Calculated properties

TlBa$_2$(OH)$_7$ in No. 15 / r²SCAN + spin-orbit coupling / hole-band spin splitting 0.00 meV / valence-band spin-splitting coefficient α 0.00 eV Å / conduction-band spin splitting 0.00 meV / conduction band spin splitting parameter α$_c$ 0.00 eV Å